First-principles data

MS2 predicts that pyrite-type MgSe2 (Pa-3) (remark: doubtful: it includes the strain energy of another functional's geometry) has an energy of formation of -0.97 eV/atom.
LDA gives C1 Ca2 Fe2 Ge2 (C2/m, #12) (remark: doubtful: it includes the strain energy of another functional's geometry) an energy of formation of -0.51 eV/atom.
HSE06 gives NaCl-type strontium oxide (remark: doubtful: it includes the strain energy of another functional's geometry) an energy of formation of -2.76 eV/atom. As measured, it has a formation enthalpy of -592 kJ/mol (NaCl type, 298 K).
LDA predicts that Ge1 O6 Sn1 Ti2 (Pm, #6) (remark: doubtful: it includes the strain energy of another functional's geometry) has an energy of formation of -2.54 eV/atom.
RPA@PBEsol gives L12-ordered Ni<sub>3</sub>Co (remark: doubtful: it includes the strain energy of another functional's geometry) an energy of formation of 0.01 eV/atom.
r²SCAN+SOC predicts that Ag4 Ca1 Pd1 (F-43m, #216) has an energy of formation of -0.19 eV/atom.
PBEsol predicts that Al1 Ga2 N2 Sb1 (Cm, #8) has an energy of formation of -0.35 eV/atom.
r²SCAN+D3(BJ) predicts that Pt4 S2 Se5 Te1 (P3m1, #156) has an energy of formation of -0.43 eV/atom.